First-principles data

[B3LYP-D4/C-PCM with 12 explicit outer waters] aqueous [PtCl3(OH)(H2O)2], octahedral, singlet: average Pt–Cl bond length = 2.345 Å, d_avg(Pt–OH) = 1.984 Å, mean Pt–O(water) bond distance = 2.067 Å, number of hydrogen bonds donated to outer-sphere water molecules = 4, nHB accepted from outer-shell waters = 4
[B3LYP-D4/C-PCM with 12 explicit outer waters] aqueous [PtCl2(OH)2(H2O)2], octahedral, singlet: average Pt–Cl bond length = 2.352 Å, d_avg(Pt–OH) = 1.993 Å, mean Pt–O(water) bond distance = 2.079 Å, number of hydrogen bonds donated to outer-sphere water molecules = 6, nHB accepted from outer-shell waters = 6